CsKBi₂O₅ in P1
functional: WC
remark: doubtful: the cell and its end members may not have kept one structure
mixing energy relative to Cs₂Bi₂O₅ and K₂Bi₂O₅ in the P1 structure: 10.83 meV atom⁻¹